Calculated properties

Calculations on NaZnCl3 (R-3) with MACE-MPA-0 (machine-learned potential) yield a formation enthalpy of -1.47 eV per atom.
Calculations on Ti3MoRu2 (P4/mmm) with r²SCAN yield a formation enthalpy of -0.58 eV per atom.